Computed values

Compound	Symmetry	Functional	Remark	Result
MgZnS2	R3m	DFT (PBEsol)	-	mean atomic volume 20.8 A^3/atom
W2IrPt	Cmmm	DFT (PBEsol)	without LO-TO splitting	highest Γ-point phonon frequency 199 1/cm
ZrSe2Br2	C2/m	HSE03+SOC	-	theoretical minimum vertical band gap 1.823 eV
GaB2N2P	I-4m2, No. 119	SevenNet-0 (machine-learned potential)	doubtful: it relaxed to a cell whose proportions differ from the given one's by over 8%	elastic stiffness coefficient c44 76.19 GPa; ν (Hill average) 0.321; empirical Vickers hardness estimate 10.18 GPa; polycrystalline longitudinal elastic wave velocity v_l 7.649 km/s; S-wave velocity of the polycrystalline material 3.926 km/s; θ_D^el 617.8 K